Computed values

[BEEF-vdW on rev-vdW-DF2 geometries] (-111) face of bare monoclinic HfO2, ordered monolayer of the amine C10H6F17N (R-NH2 → RNH2*, R = 1H,1H,2H,2H-perfluorodecyl), 3.44 molecules per nm², 3 per cell (remark: this kind of calculation missed its lab check; such changes were mostly too negative): work function shift relative to the uncoated surface, from the vacuum potential step in the absence of band bending = -1.24 eV
[rev-vdW-DF2] bare Mo(110) surface, ordered monolayer of the carboxylic acid C12H24O2 (R-COOH → RCOO* + ½ H2, R = undecyl), 4.77 molecules per nm², 1 per cell (remark: this kind of calculation missed its lab check; such changes were mostly too negative; a carboxylate has bent over, and binds through its carbon too): ΔWF upon coating = -0.82 eV
[rev-vdW-DF2] bare anatase TiO2(101), ordered monolayer of the phosphonic acid C8H19O3P (R-PO(OH)2 → RPO3H* + H*, R = octyl, H* on a surface anion), 2.58 molecules per nm², 1 per cell (remark: this kind of calculation missed its lab check; such changes were mostly too negative): work function shift relative to the uncoated surface, from the vacuum potential step in the absence of band bending = -1.35 eV
[r2SCAN+rVV10 on rev-vdW-DF2 geometries] bare Cu(100) surface, ordered monolayer of the carboxylic acid C13H26O2 (R-COOH → RCOO* + ½ H2, R = dodecyl), 5.26 molecules per nm², 2 per cell (remark: this kind of calculation missed its lab check; such changes were mostly too negative): ΔWF upon coating = -0.83 eV